First-principles data

Crystal	Space group	Case	Method	Remark	Result
MgO	Fm-3m	Cu on Mg's site	HSE06	-	full width at half maximum of the emission band at 300 K for hole capture at charge -1 0.79 eV
chalcopyrite BeGeN2	-	Be vacancy (V_Be)	r²SCAN with HSE06 band edges	-	spectral width of the emission at T = 300 K (e⁻ capture, initial q = -1) 0.55 eV
GeSi2O6	C2/c	N-for-O substitution (N_O), frac. coords [0.11, 0.3, 0.15], Wyckoff symbol 8f	r²SCAN with HSE06 band edges	further charges may be stable	full width at half maximum of the emission band at 300 K for hole capture at charge -1 0.79 eV
La2Pd2O5	P42/m	N on O's site, site 8k at 0.2 0.59 0.24	r²SCAN with HSE06 band edges	-	full width at half maximum of the emission band at 300 K for hole capture at charge -1 0.41 eV
Ba3Lu4O9	R3	O vacancy, site 9b at 0.0 0.54 0.58	r²SCAN with HSE06 band edges	further charges may be stable	full width at half maximum of the emission band at 300 K for hole capture at charge +1 0.58 eV
Ta2O5	Cm	N on O's site, site 2a at 0.32 0 0.16	r²SCAN with HSE06 band edges	further charges may be stable	spectral width of the emission at T = 300 K (e⁻ capture, initial q = 0) 0.67 eV
4H-SiC	P6_3mc	Ta-for-C substitution (Ta_C), site 2a: 0 0 0.19	r²SCAN with HSE06 band edges	-	spectral width of the emission at T = 300 K (e⁻ capture, initial q = +2) 0.42 eV
RuAsSe	P2_1	O-for-Se substitution (O_Se), site 2a: 0.16 0.37 0.57	r²SCAN with HSE06 band edges	-	full width at half maximum of the emission band at 300 K for hole capture at charge -1 0.31 eV
SiSe2	P2_1/c	Mn-for-Si substitution (Mn_Si), crystallographic site 4e, x/a = 0.12, y/b = 0.06, z/c = 0.12	r²SCAN+rVV10 with HSE06 band edges	-	spectral width of the emission at T = 300 K (e⁻ capture, initial q = 0) 0.36 eV
Ca2MgWO6	P21/c	interstitial H	r²SCAN with HSE06 band edges	further charges may be stable	full width at half maximum of the emission band at 300 K for hole capture at charge 0 0.71 eV
BaAg2MgV2O8	P-3	Al-for-Mg substitution (Al_Mg)	r²SCAN with HSE06 band edges	further charges may be stable	full width at half maximum of the emission band at 300 K for hole capture at charge 0 0.62 eV
Li2O	Pnma	C-for-O substitution (C_O)	r²SCAN with HSE06 band edges	further charges may be stable	spectral width of the emission at T = 300 K (e⁻ capture, initial q = 0) 0.73 eV